Simulation summary

formula & case & theory & remark & result \\
\hline
OH-terminated amorphous SiO$_{2}$ (4.1 OH/nm²) & reaction OH* + EtSH → SEt* + H2O (surface group's replacement), 1.45 nm² simulation cell & RPBE//r2SCAN+rVV10 & not checked against measurements; one patch of a glass that a learned potential made & E$_{a}$ (relative to the adsorbed state) 1.96 eV; apparent barrier referenced to separated reactants 1.83 eV; reverse activation energy from the adsorbed products 1.15 eV \\
Si(100)-(2×1), with one H on each dimer atom & reaction Si-H* + Si2Cl6 → Si-Cl* + SiH(SiCl3)Cl2 (ligand's swap with surface hydrogen; SiCl3 = trichlorosilyl), 1.18 nm² cell & HSE06-D3(BJ)//r2SCAN+rVV10 & not checked against measurements & forward barrier from the adsorbed state 1.52 eV; E(TS) − E(separated reactants) 0.82 eV; reverse activation energy relative to the adsorbed products 1.40 eV; effective barrier with desorption included (largest climb from any state to a later one along the reaction path) 1.52 eV \\